gas-phase dissociative electron attachment e⁻ + SnH2(NCMe) → SnH2⁻ + MeCN, NCMe: acetonitrile by r²SCAN-D4//ωB97X-D3(BJ) (remark: not checked against measurements) => thermodynamic energy threshold E_thr at 0 K -0.66 eV
Ge [Fd-3m], interstitial platinum at a coherent (111) twin boundary, charge 0 by r²SCAN (VASP) => Q_Bader(Pt), lowest-energy fault site -0.7 e, minimum Pt–Ge separation for the most stable site within the fault 2.487 angstrom, net atomic charge of Pt from Bader analysis, far from the fault -0.7 e, minimum Pt–Ge distance far from the fault plane 2.495 angstrom, relaxation volume far from the fault 17.5 Å³
Au2HfAl [Fm-3m], r2SCAN structure by LAK (remark: the lattice has imaginary phonons at 295 K in one or more functionals) => average carrier speed at the Fermi level 9.99 ×10⁵ m/s
amorphous In-Ga-Zn-O (In:Ga:Zn = 1:1:4), O atom (bonded to 1 In, 1 Ga and 2 Zn at 1.90 to 2.26 Å), defect-free, quenched sample 2 by r2SCAN (remark: such values missed their lab check; a learned potential made the glass) => C_Q(¹⁷O) -3.37 MHz, η_Q 0.57